Q: What does r2SCAN+rVV10//rev-vdW-DF2 give for the reaction NH3* → NH2* + H* on Ru(10-15) precovered with 1.8 (Cp) per nm² (1.69 nm² cell) (remark: the same calculation in rev-vdW-DF2 missed its lab check on clean surfaces' barriers; any barrier to entering the layer is left out)?
A: The apparent activation barrier, referenced to the gas-phase reactant is -0.29 eV.